Formula  Space group  System  Theory  Remark  WF [eV]
La2AgSi  -  (010) film, about 9 Å thick (on the ordered crystal's own axes), with Au for the outermost Ag  r2SCAN  -  2.81
Ag8AuPt2 (001)  C2/m, monoclinic  12.2 Å film  r2SCAN  -  4.44
Al6Co3Ni2Rh (001)  C2/m, monoclinic  6.1 Å film  r2SCAN  doubtful  4.84
In3Rh7 (110)  C2/m, monoclinic  7.7 Å film  r²SCAN+D3(BJ)+SOC  -  4.62
IrLa3Ni2Zn3 (10-10)  P-62m, hexagonal  6.2 Å film  vdW-DF-cx  -  2.03
Au2Ni4Sn7 (001)  C2/m, monoclinic  8.2 Å film  optPBE-vdW  -  4.78
Ga2Mn2Se5  -  Si-on-Ga substitution in a sheet, 12.5% Si  r2SCAN  not the ground state; doubtful  3.78
IrNi4Sc5 (110)  P4/mmm, tetragonal  4.4 Å film  PBEsol  -  3.36
V2S  P4/nmm  sheet, 2 layers  r2SCAN  -  4.35
Zr2Sb  I4/mmm  (100) surface, 4.1 Å film  PBEsol  -  3.73
L10 PtV (101)  -  19.8 Å film  HSE06  -  4.97
Hf4Se (100)  I-42d, tetragonal  12.4 Å film  optB88-vdW  -  2.85